HSE06@PBE gives Ca2PbSnO6 (C2/m) a calculated min. direct gap of 2.209 eV.

SevenNet-0 (machine-learned potential) predicts that orthorhombic ordered Ta0.25Nb0.75O2 (#47) (+2% biaxial strain in the (010) plane, other dimensions held) has a strain energy per atom of 14.92 meV/atom and a mean in-plane normal stress in the tension-positive convention of 9.334 GPa.

DFT-PBE gives orthorhombic Ga2AlPAs2 (#44) a harmonic mean of the directional hole effective masses of 0.156 m0, a GH of 43.27 GPa and a polycrystalline Young's modulus (Hill) of 107.2 GPa.

DFT (r2SCAN) gives tetragonal Na2CaSiO4 (#121) a harmonic mean of the directional hole effective masses of 3.989 m0.